gaseous Ir(Me-amd)(CO), name: carbonyl(N,N'-dimethylacetamidinato)iridium by ωB97M-V without VV10//ωB97X-D3(BJ) (remark: not checked against measurements) -> electronic contribution to the mean static polarizability 18.4 Å^3
wurtzite AlN alloyed with Y at 16.7% of the cation sites, (0001) film, -1% epitaxial strain, one Al40Y8N48 SQS supercell by DFT (PBEsol) (remark: not checked against measurements) -> ε11^S (static, ⊥ c) 9.58, static relative permittivity εr along c at constant strain 11.76